DFT results

| formula | symmetry | case | theory | remark | VBM depth below vacuum [eV] |
|---|---|---|---|---|---|
| Ge2SeTe | - | 2D form | HSE06 hybrid DFT | doubtful: it relaxed to a cell whose proportions differ from the given one's by over 8% | 4.56 |
| Sr5SSe4 | I4/mmm | (100) surface plane, 8.7-Å-thick slab | r2SCAN meta-GGA | - | 4.30 |